optB86b-vdW gives r-BS (space group R-3m, #166) a density ρ of 2.60 g/cm^3 and an energy relative to competing phases of -62 meV atom⁻¹.

r2SCAN+rVV10 predicts that CuC2N3 (space group Cmcm) has a density ρ of 2.83 g/cm^3, an energy relative to competing phases of 346 meV atom⁻¹ and a cohesive energy of 5.33 eV per atom.

r2SCAN predicts that Zn2SnS4 (space group I-42m) has a density ρ of 3.98 g/cm^3, an energy relative to competing phases of 42 meV atom⁻¹ and a cohesive energy of 3.30 eV per atom.

r2SCAN predicts that Cr1 O3 Ti1 (space group R3c, #161) has a density ρ of 4.92 g/cm^3, a cohesive energy of 6.12 eV per atom and a density of states at the Fermi level of 0.105 per eV per atom.

rev-vdW-DF2 predicts that Bi2 I1 P1 Te1 (space group R3m, #160) has a density ρ of 7.20 g/cm^3 and an energy relative to competing phases of 51 meV atom⁻¹.

r2SCAN predicts that O6 Rh1 Sb1 Sn1 (space group P42nm, #102) has a density ρ of 7.07 g/cm^3, an energy relative to competing phases of 2 meV atom⁻¹ and a cohesive energy of 4.63 eV per atom.

r2SCAN gives N4 Nb1 Zr3 (space group C2/m, #12) a density ρ of 7.48 g/cm^3, an energy relative to competing phases of 58 meV atom⁻¹, a cohesive energy of 7.07 eV per atom and a density of states at the Fermi level of 0.32 per eV per atom.

r2SCAN predicts that Na1 O7 Si2 Ta1 (space group Pc, #7) has a density ρ of 4.13 g/cm^3 and a cohesive energy of 6.43 eV per atom.

r2SCAN+rVV10 gives Bi1 Po5 Te4 (space group R-3m, #166) a density ρ of 8.47 g/cm^3, a cohesive energy of 2.51 eV per atom and a density of states at the Fermi level of 0.537 per eV per atom.

r2SCAN predicts that B2 Ca1 O6 Si1 (space group R-3, #148) has a density ρ of 3.27 g/cm^3, an energy relative to competing phases of 68 meV atom⁻¹ and a cohesive energy of 6.52 eV per atom.

r2SCAN+U gives Ni1 O5 V2 (space group Cmcm, #63) a density ρ of 4.02 g/cm^3 and an energy relative to competing phases of 62 meV atom⁻¹.

r2SCAN+rVV10 gives P6 Pd1 Pt2 (space group Pbca, #61) a density ρ of 8.09 g/cm^3, an energy relative to competing phases of 16 meV atom⁻¹ and a cohesive energy of 4.90 eV per atom.

r2SCAN+U gives Cr1 Li4 O6 V1 (space group C2, #5) a density ρ of 3.81 g/cm^3 and an energy relative to competing phases of 91 meV atom⁻¹.

r2SCAN gives Ag2 O7 Te2 (space group Imma, #74) a density ρ of 6.84 g/cm^3, an energy relative to competing phases of -1 meV atom⁻¹ and a cohesive energy of 3.51 eV per atom.

r2SCAN gives Be1 S4 Sc2 (space group Fd-3m, #227) a density ρ of 2.84 g/cm^3, an energy relative to competing phases of 76 meV atom⁻¹ and a cohesive energy of 5.22 eV per atom.

r2SCAN predicts that Pd2 S4 Th1 (space group I41/a, #88) has a density ρ of 6.72 g/cm^3, an energy relative to competing phases of 25 meV atom⁻¹ and a cohesive energy of 4.94 eV per atom.

r2SCAN+D4 predicts that Br1 Cl1 O2 Tm1 Y1 (space group P3m1, #156) has a density ρ of 5.68 g/cm^3 and an energy relative to competing phases of 14 meV atom⁻¹.

r2SCAN gives ZrTi4C5 (space group C2/m) a density ρ of 5.29 g/cm^3, an energy relative to competing phases of 50 meV atom⁻¹, a cohesive energy of 7.18 eV per atom and a density of states at the Fermi level of 0.13 per eV per atom.

r2SCAN gives YHfN2 (space group Pmmn) a density ρ of 9.50 g/cm^3, an energy relative to competing phases of 34 meV atom⁻¹, a cohesive energy of 6.96 eV per atom and a density of states at the Fermi level of 0.21 per eV per atom.

r2SCAN predicts that Ba2 La2 Nb2 O12 Ti1 (space group R-3, #148) has a density ρ of 6.25 g/cm^3, an energy relative to competing phases of 7 meV atom⁻¹ and a cohesive energy of 6.73 eV per atom.

r2SCAN+rVV10 gives Cd1 Hg1 K2 Sb2 (space group P-6m2, #187) a density ρ of 5.26 g/cm^3, an energy relative to competing phases of 14 meV atom⁻¹, a cohesive energy of 2.05 eV per atom and a density of states at the Fermi level of 0.02 per eV per atom.

r2SCAN+rVV10 gives IrSi2 (space group Fm-3m) a density ρ of 9.07 g/cm^3, an energy relative to competing phases of 62 meV atom⁻¹, a cohesive energy of 6.27 eV per atom and a density of states at the Fermi level of 0.30 per eV per atom.

optB86b-vdW predicts that GeF4 (space group I4/mmm) has a density ρ of 4.10 g/cm^3 and an energy relative to competing phases of 26 meV atom⁻¹. In the lab, GeF4 (I-43m) shows a density of 3.148 g/cm³ (solid).

PBEsol gives Be12SiB6 (space group P3m1) a density ρ of 2.24 g/cm^3 and a density of states at the Fermi level of 0.12 per eV per atom.